We ran PBEsol on HSE06 geometries on a Mo-on-Al substitution (Mo(Al)) in 2H-aluminum nitride (charge +2, spin 1/2, about Cs symmetry, nucleus: Al with 4 N at 1.85 to 1.95 Å, 3.17 Å from the atom with the most spin, mean of 2 alike) and found that its ²⁷Al CQ is 8.06 MHz and its Voronoi atomic spin population ρ is 0.007 electrons. When the reaction GaCl3* + THF(g) → GaCl3(THF)* at a top Ga atom (originally bonded to 3 O) on bare β-Ga2O3(010) (1.37 nm² cell) is calculated with ωB97M-V//r2SCAN+rVV10 (remark: not checked against measurements; a state may be metastable; the surface is metastable, as it has a lower form), the reaction energy of ligand uptake is -0.64 eV. When a single Ir-for-Mo substitution 4.1 Å under the terminating Si plane of Mo₃Si(110) is calculated with rev-vdW-DF2 (remark: this method missed its lab check on pure metals), the energy to replace one molybdenum atom with iridium using the elemental solids as reservoirs is 0.73 eV. When Fe on Ga's site next to Li on Ga's site in wurtzite GaN in P63mc (charge 0, spin 5/2, about C1 symmetry, nucleus: Ga with 4 N at 1.93 to 1.95 Å, 5.54 Å from the atom with the most spin) is calculated with PBEsol on HSE06 geometries (remark: the ground state is unsure; may be spin-contaminated; not a gapped ground state in this method; the isotropic part lacks core polarization), the Fermi contact term for ⁶⁹Ga is -13.9 MHz and the Ga-69 dipolar hyperfine constant A_dip (A∥ = A_iso + 2A_dip) is 0.44 MHz.